{"formula": "a-InGaZnO₄", "case": "In atom (with a share of the trapped electrons; neighbours O at 2.08, 2.17 and 2.26 Å; nearest metal Ga at 2.64 Å; 1.57 Å from the defect) at an O vacancy holding one H (charge -1; as H on metal; the missing O was bonded to 1 In, 1 Ga and 1 Zn; nearest metals In at 1.6 Å, Ga at 1.7 Å, Zn at 2.5 Å, Zn at 2.7 Å and Ga at 3.7 Å)", "xc": "r2SCAN ΔSCF", "remark": "not checked against measurements; a learned potential made the glass; metals trap two of the electrons, and in HSE06 such forms are almost never as stable as charge +1; without the cell's charged background, about 0.2 eV higher per unit of positive charge", "In 3d core-level shift (CLS) from the mean In binding energy in the pristine film [eV]": -0.06}